Cu2O(100) with 5.6 bridging OH per nm² (a model of copper's native oxide), reaction O-H* + Ru(PhEt)(Et-chd) → O-Ru(Et-chd)(PhEt·H)* (Ru(PhEt)(Et-chd) = (1-ethyl-1,4-cyclohexadiene)(ethylbenzene)ruthenium), 1.43 nm² cell | r2SCAN+rVV10 | Bader atomic charge of the O atom taking part in the reaction, at the transition state: -1.10 e | Bader atomic charge of the H atom taking part in the reaction, at the transition state: 0.37 e | Bader atomic charge of the Ru atom taking part in the reaction, at the transition state: 0.80 e | Bader atomic charge of the C atom taking part in the reaction, at the transition state: -0.14 e
amorphous In-Ga-Zn-O (In:Ga:Zn = 1:1:2), Zn atom (bonded to 4 O; 3.29 Å from the defect) at interstitial H (charge -1; as a hydroxyl; nearest metals In at 2.5 Å, In at 2.6 Å, In at 2.8 Å, Zn at 2.8 Å and Ga at 3.0 Å) | r2SCAN (remark: not checked against measurements; a learned potential made the glass; metals trap two of the electrons, and in HSE06 such forms are almost never as stable as charge +1; includes a lasting rearrangement of the glass; without the cell's charged background, about 0.2 eV higher per unit of positive charge; with the core hole its sign may differ) | Zn 1s binding energy shift in the initial-state approximation, relative to the Zn mean in the pristine film: 0.76 eV | ΔEB(Zn 1s, initial state) with respect to the same site in the defect-free cell: 0.80 eV
Si2H6 adsorbed on bare AlN(10-10), coverage 1.08 per nm², reacted: split into Si2H4 (on N) and 2 × H (on Al), 2 Si-H bonds opened | RPBE-D3//r2SCAN+rVV10 (remark: not checked against measurements; other products may be lower) | energy of reactive adsorption from the gas phase, negative for exothermic adsorption: -4.00 eV
c-In₂O₃, Li on the In site, In site with 6 O ligands, mean bond length 2.19 Å, net spin moment 1 μB when the charge is -1 and 0 μB when it is -2 | DD-r2SCAN (remark: one charge is never the lowest (negative U); the host also self-traps holes; such values missed their lab check) | vertical PL energy, valence band hole captured by the defect at q = -2: 0.83 eV | vertical hole photoionization energy of the defect in charge state -1: 3.20 eV
the gas-phase dissociative electron attachment e⁻ + SiMe2(iBu) → SiMe(iBu) + CH3⁻ | r2SCAN-D4//ωB97X-D3(BJ) (remark: not checked against measurements) | thermodynamic threshold (T = 0 K): 2.91 eV
gas-phase ion-pair formation e⁻ + Mo(NtBu)H → MoH⁻ + NtBu⁺ (rearranged) + e⁻ | CCSD(T)//ωB97X-D3(BJ) (remark: not checked against measurements; some of this molecule's thresholds have a large triples correction; a ground state's spin is unsure; spin-contaminated) | thermodynamic threshold (T = 0 K): 9.91 eV
Rh (Fm3̄m, no. 225), freestanding NW (wire axis ∥ [111], D = 0.43 nm), periodic cell containing 7 atoms | RPBE on rescaled r2SCAN geometries (remark: this method missed its lab check on elements' work functions) | workfunction ϕ: 3.87 eV
Si(OH)F₂-SiH₃ + CH3CO3H reaction (aqueous Si-Si oxidation, cluster model of Si), 3 additional explicit water molecules, 1 M etchant, stepwise oxidation | LC-ωPBE-D3(BJ)/SMD//B3LYP-D4 (remark: this method missed its lab check; the change with temperature is unreliable) | log₁₀(k_TST/s⁻¹) per bond (80 °C, [etchant] = 1 M): 0.5
Si(110) slab with H atoms on the remaining surface sites, band of the Si-H stretch of SiH bonded to three Si (2 modes per cell) at the reacting site after the step SiH3CH3(g) → SiH2CH3* + H* (at two bonded surface atoms (bare Si and bare Si)), 1.3 nm² surface cell | PBEsol (remark: the product may have lower forms) | intensity-weighted mean harmonic frequency: 2075 cm⁻¹
Re₃Ge₇ (Cmcm, no. 63), r2SCAN-relaxed structure, a < b < c | HSE06 + Boltzmann transport with a constant mean free path (remark: not checked against measurements) | Δρ⊥/ρ0 (orbital, averaged over three axes, Bλ = 100 T·nm): 1.0 % | Δρ⊥/ρ0 (orbital, averaged over three axes, Bλ = 1000 T·nm): 72 % | longitudinal orbital MR (three-axis average, field × mean free path = 100 T nm): 0.10 % | longitudinal orbital MR (three-axis average, field × mean free path = 1000 T nm): 2.6 %
an isolated pair of neutral Y and La atoms, lowest electronic state found, relative to the separate atoms | scalar-relativistic Hartree-Fock (remark: not checked against measurements) | interaction energy at a separation of 2.4 Å: 1.284 eV
CoSi₂ (Fm3̄m, no. 225), fluorite structure, [100] tension at a constant hydrostatic pressure of 4 GPa, other stress components relaxed, stress and strain relative to the hydrostatic state | r2SCAN (remark: run without spin, though a magnetic state lies lower at the highest stress; past the first instability in r2SCAN) | enthalpy per atom at 30% tensile strain relative to zero strain: 336.6 meV atom⁻¹ | enthalpy per atom at 32.5% tensile strain relative to zero strain: 391.5 meV atom⁻¹ | enthalpy per atom at 35% tensile strain relative to zero strain: 449.9 meV atom⁻¹ | enthalpy per atom at 37.5% tensile strain relative to zero strain: 511.3 meV atom⁻¹ | enthalpy per atom at 40% tensile strain relative to zero strain: 575.4 meV atom⁻¹ | enthalpy per atom at 42.5% tensile strain relative to zero strain: 641.6 meV atom⁻¹
P at the Σ3(111)[11̄0] coherent twin boundary in fcc Cu, solute in place of Cu, solute density per area 3.01 nm⁻² | r2SCAN + Landauer transport (remark: this method missed its lab check on pure metals' clean boundaries; the solute hardly binds there; the solute's site lies off the boundary plane; may not be converged) | excess specific resistance relative to the clean boundary: 0.213 fΩ m² | RA product: 0.238 fΩ m² | average reflection probability R: 21.0 % | Landauer conductance divided by cross-sectional area: 0.8810 ×10¹⁵ S/m²
dissociative attachment of a free electron to BeF₂ (gas phase, products BeF⁻ and F) | PBE0-D3(BJ)//ωB97X-D3(BJ) (remark: not checked against measurements) | thermodynamic threshold (T = 0 K): 5.94 eV
Σ31 (7-32)[11-2] symmetric tilt grain boundary in bcc W | r2SCAN + Landauer transport (remark: this method missed its lab check; may not be converged) | RA product: 1.49 fΩ m² | average reflection probability R: 56.0 % | Landauer conductance divided by cross-sectional area: 0.3754 ×10¹⁵ S/m²
amorphous Al2O3 with 7.2 OH per nm², reaction O-[C4H12NSi]* + Hf(NMe2)4 → O-Hf(NMe2)3* + [C4H12NSi]NMe2 (Hf(NMe2)4 = tetrakis(dimethylamido)hafnium) at a full inhibitor layer of bis(dimethylamino)dimethylsilane (bound by SiMe2(NMe2)2 + H* → SiC4H12N* + C2H7N; 1.8 per nm²), 1.11 nm² cell | ωB97M-V//r2SCAN+rVV10 (remark: not checked against measurements; from a constrained structure, not a true saddle; one patch of a glass that a learned potential made; the slab has a lower form) | ΔETS (vs. separated reactants): 0.95 eV | activation barrier from the adsorbed state: 1.66 eV
Ge-O bond breaking by HF(aq) plus H₃O⁺(aq) in GeO₂ modeled as a GeF₃-OGe(OH)₃ cluster, extra explicit H2O: 3, etchant: 1 mol/L, preassociated, mechanism: associative | ωB97M-V/SMD//B3LYP-D4 (remark: this method missed its lab check; in ωB97M-V/SMD it lies below a neighboring minimum, so is no barrier from that side) | G(TS1) − G(separated reactants) for Ge–O formation at 25 °C: 25.9 kJ mol⁻¹ | free energy of the H-transfer transition state TS3 relative to the isolated reactants at 25 °C: -48.5 kJ mol⁻¹
amorphous Si₃N₄ with surface densities of 4.3 NH₂ and 4.3 NH per nm², reaction MoOF4 → MoOF3* + F* at a full inhibitor layer of acetylacetone (enol) (bound by Hacac + NH2* → C5H7O2* + NH3; 3.4 per nm²), less one molecule per cell,, surface cell area 1.16 nm² | optB88-vdW//r2SCAN+rVV10 (remark: not checked against measurements; an unconfirmed saddle; its edge-sharing tetrahedra may be unusually reactive; one patch of a glass that a learned potential made; other bonds change too; the slab has a lower form) | ΔETS (vs. separated reactants): 0.67 eV | activation barrier from the adsorbed state: 1.94 eV | transition-state destabilization by the inhibitor (positive if raised), inhibited minus uninhibited surface at their respective best sites: 1.10 eV
Ti(0001) (clean surface) | r2SCAN on r2SCAN+rVV10 geometries | work function φ: 4.56 eV
gaseous MgBr2, name: magnesium dibromide | PBE0-D3(BJ)//ωB97X-D3(BJ) | vertical ionisation energy (VIE): 10.25 eV
the aqueous cleavage of the Ga-N bond of Ga(OH)2(H2O)-NHGa(OH)2(H2O) (a cluster model of GaN) by OH⁻, 3 further explicit waters, etchant at 1 mol/L, hydrolysis | B3LYP-D4/C-PCM (remark: this method missed its lab check; the metal has fewer neighbors than in many solids, so may react far more easily than its film; the metal may hold too few waters; ωB97M-V's barriers on metals are below measured ones; forms with a further bridge, which can be much lower, were left out) | Gibbs free energy at 25 °C of the upper point relative to the lower point (points taken from the ωB97M-V barrier): 68.9 kJ mol⁻¹
zinc-blende SiGe, Hf on the Si site, an ordered alloy, charge 0, atom: Ge with 3 Si at 2.38 to 2.39 Å and 1 Hf at 2.59 Å, 2.6 Å from the defect | PBEsol ΔSCF on r2SCAN geometries (remark: such values missed their lab check; one k-point can split like atoms by about 0.3 eV) | Ge 2p core-electron binding energy shift (ΔCEBE) relative to the pristine lattice: -0.45 eV
first intermediate in the aqueous cleavage of the B-O bond of B(OH)2-OSi(OH)3 (a cluster model of borosilicate glass) by HF2⁻ with NH4⁺, 3 further explicit waters, etchant at 1 mol/L, its parts already together, associative path; at this point: adduct | B3LYP-D4/C-PCM | r(B–O_leaving): 1.447 Å | length of the new B-F bond: 1.456 Å | angle between the newly bound group and the leaving group at the reaction center: 107 °
graphite(0001), one impact of a neutral 42 eV Ar atom, incident along the normal, on a line that passes 0.08 Å from C at the top and 1.36 Å from C at the top, slab at 0 K, depths below the host's highest atom, negative above it | r2SCAN molecular dynamics (remark: one trajectory, not a mean) | distance from the projectile to the nearest atom at 50 fs: 2.40 Å | distance from the projectile to the nearest atom at 83 fs: 2.31 Å | distance from the projectile to the nearest atom at 96.4 fs: 2.71 Å | distance from the projectile to the nearest atom at 107.9 fs: 3.26 Å | distance from the projectile to the nearest atom at 118.8 fs: 3.60 Å | distance from the projectile to the nearest atom at 130.6 fs: 3.86 Å